| Formula | Symmetry | Case | Functional | Result |
|---|---|---|---|---|
| ordered Mg0.5Zn0.5O | Pmc21 | Be_Zn, an ordered alloy | DFT-r2SCAN | distance from the Be atom to its nearest neighbour, O (charge +1) 1.59 Å; displacement of the Be atom from the lattice site (charge +1) 0.54 Å |
| ordered PbZr0.5Ti0.5O3 | R3m | Be_Zr | DFT-HSE06 | distance from the Be atom to its nearest neighbour, O (charge 0) 1.54 Å; displacement of the Be atom from the lattice site (charge 0) 1.06 Å; distance from the Be atom to its nearest neighbour, O (charge -2) 1.55 Å; displacement of the Be atom from the lattice site (charge -2) 0.94 Å |